{"formula": "C22H40N4", "sg": "P-1, triclinic", "xc": "r²SCAN+rVV10", "C 2p electron count per atom (filled states)": 2.9, "centre of gravity of the occupied C 2p states with respect to the top of the valence band [eV]": -5.26, "H 1s electron count per atom (filled states)": 0.7, "centre of gravity of the occupied H 1s states with respect to the top of the valence band [eV]": -5.50, "N 2p electron count per atom (filled states)": 3.6, "centre of gravity of the occupied N 2p states with respect to the top of the valence band [eV]": -4.48}
{"formula": "Li5ReN4", "sg": "Pmmn, orthorhombic", "xc": "r2SCAN", "Re 5d electron count per atom (filled states)": 4.3, "centre of gravity of the occupied Re 5d states with respect to the top of the valence band [eV]": -3.99, "N 2p electron count per atom (filled states)": 4.4, "centre of gravity of the occupied N 2p states with respect to the top of the valence band [eV]": -1.90}
{"formula": "La6AsO12", "sg": "R-3, rhombohedral", "xc": "r2SCAN", "La 5d electron count per atom (filled states)": 1.1, "barycentre of the filled part of the La 5d band referenced to the Fermi energy [eV]": -1.91, "La 4f electron count per atom (filled states)": 0.2, "barycentre of the filled part of the La 4f band referenced to the Fermi energy [eV]": -0.97, "As 4s electron count per atom (filled states)": 0.7, "barycentre of the filled part of the As 4s band referenced to the Fermi energy [eV]": -8.30}
{"formula": "RhPtP", "sg": "F-43m", "xc": "r2SCAN", "Rh 4d electron count per atom (filled states)": 8.3, "barycentre of the filled part of the Rh 4d band referenced to the Fermi energy [eV]": -3.66, "Pt 5d electron count per atom (filled states)": 8.8, "barycentre of the filled part of the Pt 5d band referenced to the Fermi energy [eV]": -4.93, "P 3p electron count per atom (filled states)": 3.4, "barycentre of the filled part of the P 3p band referenced to the Fermi energy [eV]": -6.89}
{"formula": "MoNi4Pt3", "sg": "Immm, orthorhombic", "xc": "r2SCAN", "Mo 4d electron count per atom (filled states)": 5.2, "barycentre of the filled part of the Mo 4d band referenced to the Fermi energy [eV]": -3.53, "Ni 3d electron count per atom (filled states)": 8.8, "barycentre of the filled part of the Ni 3d band referenced to the Fermi energy [eV]": -2.00, "Pt 5d electron count per atom (filled states)": 8.9, "barycentre of the filled part of the Pt 5d band referenced to the Fermi energy [eV]": -4.26}
{"formula": "Ir3Te4Se2", "sg": "C2/m, monoclinic", "xc": "r2SCAN", "Se 4p electron count per atom (filled states)": 4.4, "barycentre of the filled part of the Se 4p band referenced to the Fermi energy [eV]": -3.98}
{"formula": "ZrBi2", "sg": "C2/m, monoclinic", "xc": "r²SCAN+rVV10", "Zr 4d electron count per atom (filled states)": 3.1, "barycentre of the filled part of the Zr 4d band referenced to the Fermi energy [eV]": -2.06, "Bi 6s electron count per atom (filled states)": 1.8, "barycentre of the filled part of the Bi 6s band referenced to the Fermi energy [eV]": -11.15, "Bi 6p electron count per atom (filled states)": 3.3, "barycentre of the filled part of the Bi 6p band referenced to the Fermi energy [eV]": -2.97}
{"formula": "Ba8AuBi5", "sg": "I-4", "xc": "r²SCAN+rVV10", "Bi 6p electron count per atom (filled states)": 4.9, "centre of gravity of the occupied Bi 6p states with respect to the top of the valence band [eV]": -0.90}
{"formula": "Zr5Ni", "sg": "Cm, monoclinic", "xc": "r2SCAN", "Zr 4d electron count per atom (filled states)": 3.1, "barycentre of the filled part of the Zr 4d band referenced to the Fermi energy [eV]": -1.52, "Ni 3d electron count per atom (filled states)": 8.8, "barycentre of the filled part of the Ni 3d band referenced to the Fermi energy [eV]": -2.41}
{"formula": "Na8Sn4O11", "sg": "P1, triclinic", "xc": "r2SCAN", "Sn 5s electron count per atom (filled states)": 0.8, "centre of gravity of the occupied Sn 5s states with respect to the top of the valence band [eV]": -7.46, "Sn 5p electron count per atom (filled states)": 1.1, "centre of gravity of the occupied Sn 5p states with respect to the top of the valence band [eV]": -4.75, "O 2p electron count per atom (filled states)": 5.1, "centre of gravity of the occupied O 2p states with respect to the top of the valence band [eV]": -3.52}
{"formula": "NiPtAl2", "sg": "P4/mmm, tetragonal", "xc": "r2SCAN", "Ni 3d electron count per atom (filled states)": 9.0, "barycentre of the filled part of the Ni 3d band referenced to the Fermi energy [eV]": -2.18, "Pt 5d electron count per atom (filled states)": 9.1, "barycentre of the filled part of the Pt 5d band referenced to the Fermi energy [eV]": -4.77, "Al 3p electron count per atom (filled states)": 2.3, "barycentre of the filled part of the Al 3p band referenced to the Fermi energy [eV]": -4.93}
{"formula": "EuCo3O6", "sg": "C2/m, monoclinic", "xc": "r²SCAN+U", "Eu 5d electron count per atom (filled states)": 1.0, "barycentre of the filled part of the Eu 5d band referenced to the Fermi energy [eV]": -3.93, "Eu 4f electron count per atom (filled states)": 6.3, "barycentre of the filled part of the Eu 4f band referenced to the Fermi energy [eV]": -1.33, "Co 3d electron count per atom (filled states)": 7.2, "barycentre of the filled part of the Co 3d band referenced to the Fermi energy [eV]": -2.16}